| Compound | Symmetry | Functional | Calculated energy band gap [eV] |
|---|---|---|---|
| NaInSn₂Br₆ | P1, #1 | HSE06 | 3.15 |
| C₅H₃Br₂N | Pnma, #62 | HSE06 | 4.52 |
| HfTiAs | Pnma, #62 | r2SCAN | 0.00 |
| YFeSbO₆ | P312, #149 | HSE06 | 1.74 |
| Ba₂ScUO₆ | Fm3̄m, #225 | r²SCAN+U | 2.80 |
| CsTlF₃ | Fm3̄m, #225 | HSE06 | 3.33 |
| HfTi2O6 | C2/m | HSE06 | 4.70 |
| NaIn₅Se₈ | P4̄2m, #111 | r²SCAN+rVV10 | 0.96 |
| Co₂Pt | I4₁/amd, #141 | HSE06 | 0.00 |
| PtP₂S₆ | R3, #146 | HSE06 | 2.09 |
| Tl4Y3PuSe8 | R-3m | HSE06 | 1.84 |
| RhSbS | Pmn2₁, #31 | HSE06 | 0.57 |